Calculated properties

According to PBEsol, a neutral Pt-on-Ti antisite defect (Pt(Ti)) in half-Heusler TiPtSn (F4̄3m, cubic) (24-atom simulation cell) has a mean radial shift ⟨Δr⟩ of the defect's first neighbours (negative if inward) of 0.049 Å and a largest atomic shift in the host crystal of 0.049 Å.
At the SevenNet-l3i5 (machine-learned potential) level, a neutral vacancy on the O sublattice (V(O)) in tetragonal zirconia (24-atom simulation cell, O-rich chemical potentials) shows a formation enthalpy of 6.0 eV.
According to PET-OMAD-S+D3(BJ) (machine-learned potential), the (001) surface of CsI3 (Pnma) (15.7 Å film) has a specific surface energy of 0.3 J m⁻².
At the PBE level, Ti₂VPt (Fm3̄m, cubic) shows a N(E) within ~0.4 eV of E_F of 0.909 states/eV per atom, a spin polarisation in the vicinity of the Fermi level of -38.08 % and a max. atomic spin moment m_s of 0.858 μB.
At the r²SCAN level, a neutral vacancy on the Al sublattice (V(Al)) (site 1 of 3) in InGa₂Al₃N₆ (Cm, monoclinic) (36-atom simulation cell) shows a net spin magnetic moment per cell of 3.001 μB and a max. atomic spin moment m_s of 0.517 μB.
According to PBEsol, Cs3KTl4O4 (P1) has a ΔE_f of -1.0 eV per atom.
At the LDA level, a (112̄0)-oriented CuPt-ordered InGaAs₂ surface (t_film = 8.4 Å) shows an E_vac − E_CBM of 4.2 eV.
According to r²SCAN, a neutral Si-on-Fe antisite defect (Si(Fe)) (next to 6 Fe, 1 Ge and 6 Si) in Fe₄Si₃Ge (R3, rhombohedral) (32-atom simulation cell) has a mean radial shift ⟨Δr⟩ of the defect's first neighbours (negative if inward) of 0.019 Å and a largest atomic shift in the host crystal of 0.196 Å.
According to PBEsol, an As-on-Ge substitution (As(Ge)) in Ti₂SiGe (Pmmm, orthorhombic) (substituted fraction x = 1/8) has a cell parameter a of 3.606 Å, a cell parameter along the b axis of 3.735 Å, a unit cell dimension c of 4.440 Å, an average distance from the impurity site to the 12 nearest atoms of 2.811 Å and an atomic volume change ΔΩ/Ω_0 of 0.560 %.
According to MACE-MPA-0 (machine-learned potential), Sc4AlCu3 (Im-3m) has a volume per atom of 18 A^3/atom.
At the PBE level, a sheet of SiGe5P6 shows an ionisation energy of 5.7 eV.
According to RPBE, a (100)-oriented Ge₂Si surface (Pmn2₁, orthorhombic) (slab thickness 3.9 Å, H-passivated) has an E_vac − E_CBM of 2.7 eV.